Computed values

A titanium substitutional on hafnium (TiHf) (12-fold site) in Hf3Ni7 [P-1] (dopant: Ti, 8.33%) was studied in r2SCAN, where its density of states within about 0.4 eV of the Fermi energy equals 0.653 states/eV per atom. ZrNbSn2Te2Se6 [Pm] was studied in r2SCAN+D3(BJ), where its volume per atom equals 27.8 Å^3/atom. Sr2FeAuO6 [R-3] was studied in PBEsol (remark: not the ground state; doubtful), where its volume per atom equals 12.0 Å^3/atom. The (0 1 0) surface plane of Ti3VC2N2 [C2/m] (7.5 Å thin film) was studied in PBEsol, where its calculated E_gap equals 0.00 eV.